{"formula": "NbIr", "sg": "Pmma", "case": "(001) surface, 4.8 Å film", "xc": "GGA-PBEsol", "work function [eV]": 4.37}
{"formula": "orthorhombic Ga3AlNP3", "sg": "Pmm2", "case": "In_Ga center (site 3 of 3), on 1 of 12 sublattice sites", "xc": "GGA-PBEsol", "substitution energy [eV]": 0.77}
{"formula": "triclinic NiTe2V2O10", "sg": "P-1", "case": "neutral Vac_O center (next to 1 Te and 2 V), simulation box of 30 atoms", "xc": "r²SCAN", "net spin moment of the cell [μB]": 4, "largest spin moment on one atom [μB]": 1.646}
{"formula": "orthorhombic Sc4IrAl3", "sg": "Pmmm", "case": "neutral Ir_Sc center (next to 4 Al, 4 Ir and 6 Sc), simulation box of 32 atoms", "xc": "vdW-DF", "density of states within about 0.4 eV of the Fermi level [states/eV per atom]": 0.477}
{"formula": "tetragonal ScPd5S", "sg": "P4/mmm", "case": "neutral V_Pd center (11-fold site), 28-atom cell, chemical potentials of the pure elements", "xc": "optB88-vdW", "remark": "doubtful: it includes the strain energy of another functional's geometry", "formation energy [eV]": 0.87}
{"formula": "AgCuSb", "sg": "I4/mmm", "case": "(100) surface, 6.3 Å film", "xc": "r²SCAN", "density of states within about 0.2 eV of the Fermi level [states/eV per atom]": 0.342}
{"formula": "monoclinic YAu4", "sg": "C2/m", "xc": "OFR2", "density of states within about 0.4 eV of the Fermi level [states/eV per atom]": 0.279}
{"formula": "wurtzite InN", "sg": "P63mc", "case": "Sb substituting for N, 1 in 18", "xc": "GGA-PBEsol", "substitution energy [eV]": 2.61}
{"formula": "tetragonal YRhAl5", "sg": "P4/mmm", "xc": "HISS", "elastic constant C33 [GPa]": 218.7, "elastic constant C44 [GPa]": 78.72, "Poisson's ratio (Hill average)": 0.209}
{"formula": "Ca3LaNi8", "sg": "R3m", "xc": "GGA-PBEsol", "formation energy [eV per atom]": -0.22}
{"formula": "orthorhombic Mn6FeCo5", "sg": "Immm", "case": "(001) facet, film thickness 17.8 Å", "xc": "vdW-DF-C09", "magnetic moment [μB per atom]": 1.86}
{"formula": "tetragonal CaZrIr4Si4", "sg": "P4/mmm", "case": "Al_Si center (site 2 of 2), on 1 of 16 sublattice sites", "xc": "r²SCAN", "density of states within about 0.4 eV of the Fermi level [states/eV per atom]": 0.301}
{"formula": "tetragonal UIr2Ge2", "sg": "I4/mmm", "case": "Ru_Ir center, on 1 of 10 sublattice sites", "xc": "GGA-PBEsol", "remark": "not the ground state", "density of states within about 0.4 eV of the Fermi level [states/eV per atom]": 1.568, "spin polarisation near the Fermi level [%]": 65.10, "net spin moment of the cell [μB]": 10.83, "largest spin moment on one atom [μB]": 1.946}
{"formula": "cubic Cs2HgF6", "sg": "Fm-3m", "case": "(110) facet, film thickness 9.6 Å", "xc": "r²SCAN", "work function [eV]": 7.45}
{"formula": "tetragonal VCoPtPd", "sg": "I-4m2", "case": "(100) facet, film thickness 3.7 Å", "xc": "GGA-PBEsol", "remark": "doubtful", "work function [eV]": 5.11}
{"formula": "CuIn4", "sg": "P4/nbm", "xc": "MACE-MPA-0 (machine-learned potential)", "volume [Å³ per atom]": 23.9}
{"formula": "tetragonal CaPdAlSi2", "sg": "I-4m2", "case": "(100) facet, film thickness 6.1 Å", "xc": "GGA-PBEsol", "surface energy [J/m²]": 1.29}
{"formula": "La4Ni3O8", "sg": "I4/mmm", "case": "Si substituting for Ni (site 1 of 2), 1 in 6", "xc": "r2SCAN+rVV10", "density of states within about 0.4 eV of the Fermi level [states/eV per atom]": 0.095, "spin polarisation near the Fermi level [%]": -0.53, "net spin moment of the cell [μB]": 5.368, "largest spin moment on one atom [μB]": 1.273}
{"formula": "tetragonal Rb3O4F", "sg": "I4/mmm", "case": "(100) facet, film thickness 10.1 Å", "xc": "HSEsol", "remark": "doubtful: it includes the strain energy of another functional's geometry", "surface energy [J/m²]": 0.16}
{"formula": "monoclinic La4N2O3", "sg": "C2/m", "xc": "r2SCAN+rVV10", "remark": "doubtful", "hole mass (harmonic mean over directions) [m_e]": 1.365}
{"formula": "monoclinic Mo2SeTe3", "sg": "Pm", "case": "2D sheet, 2-layer", "xc": "HSE06+D3(BJ)", "remark": "doubtful", "work function [eV]": 4.48}
{"formula": "monoclinic ZrNbTe4", "sg": "C2/m", "case": "neutral Te_Nb center, 36-atom cell, chemical potentials of the pure elements", "xc": "HSE06+D3(BJ)", "remark": "doubtful: it includes the strain energy of another functional's geometry", "formation energy [eV]": 1.61}
{"formula": "orthorhombic V11Ru", "sg": "Immm", "xc": "PET-MAD-S 1.6 (machine-learned potential)", "formation energy [eV per atom]": -0.13}
{"formula": "orthorhombic La2ScIr4Ga3", "sg": "C222", "case": "Y_La center, on 1 of 6 sublattice sites", "xc": "GGA-PBEsol", "density of states within about 0.4 eV of the Fermi level [states/eV per atom]": 0.562}